Computed values

Compound; Functional; Calculated E_g(In2Se3-oct) [eV]; Calculated E_g(GaS) [eV]
GaS/In2Se3-oct bilayer; HSE06 with r²SCAN's spin-orbit shift; 1.50; 3.30